DFT-r2SCAN run on monoclinic hafnium oxide, Co_Hf, in its lowest form at each charge (remark: the supercell may bias an open shell's anisotropy; not checked against measurements) finished: slope of the formation energy with tensile biaxial strain in the (001) plane (charge -2, Fermi level at the valence band top) = -56 meV/%, slope of the formation energy with tensile strain under uniaxial stress along [100] (charge -2, Fermi level at the valence band top) = -92 meV/%